DFT results

r2SCAN+D3(BJ) run on Ga2TeSH2 in No. 1 (remark: doubtful: the cell and its end members may not have kept one structure) finished: energy of mixing from GaSH and GaTeH in the P1 structure = 21.51 meV/atom